First-principles data

With r²SCAN, we obtain for nickel monosilicide (space group Pnma) (MnP-type structure, axes b < a < c, in biaxial tension in (001), equal strains in the plane, free along its normal) a d(Ni–Ni) of the most stretched bond at a biaxial strain of 13% of 2.996 Å and a d(Ni–Ni) of the most stretched bond at a biaxial strain of 14% of 3.032 Å.

With r²SCAN, we obtain for nickel monoaluminide (space group Pm-3m) (in uniaxial strain normal to (100), lateral lattice held) (remark: run without spin, though a magnetic state lies lower at the highest stress; past the first instability in r2SCAN) a length of the most stretched Ni–Ni bond at 21% tensile strain of 3.461 Å, a length of the most stretched Ni–Ni bond at 24% tensile strain of 3.547 Å, a length of the most stretched Ni–Ni bond at 27% tensile strain of 3.633 Å, a length of the most stretched Ni–Ni bond at 30% tensile strain of 3.719 Å, a length of the most stretched Ni–Ni bond at 33% tensile strain of 3.804 Å and a length of the most stretched Ni–Ni bond at 36% tensile strain of 3.890 Å.